Simulation summary

Calculations on lanthanum oxytelluride (I4/mmm) (for T = 300 K) with r²SCAN yield a median speed of the phonons responsible for heat conduction along the easiest heat-flow direction of 1.7 km/s and a τ<sub>median</sub> of heat carriers along the axis of largest κ of 11 ps.

With r²SCAN, we obtain for La<sub>5</sub>O<sub>2</sub>NS<sub>4</sub> (C2/m) (for T = 300 K) a median velocity of phonons carrying heat along the worst-conducting direction of 1.9 km/s and a median lifetime of heat-carrying phonons along the direction of lowest thermal conductivity of 20 ps.

With r2SCAN+U, we obtain for BaMoSbO<sub>6</sub> (P312) (for T = 300 K) a median velocity of phonons carrying heat along the worst-conducting direction of 1.7 km/s and a median lifetime of heat-carrying phonons along the direction of lowest thermal conductivity of 9.7 ps.

With r2SCAN+U, we obtain for brannerite-type cobalt metavanadate (for T = 300 K) a median velocity of phonons carrying heat along the worst-conducting direction of 1.9 km/s and a median lifetime of heat-carrying phonons along the direction of lowest thermal conductivity of 1.9 ps.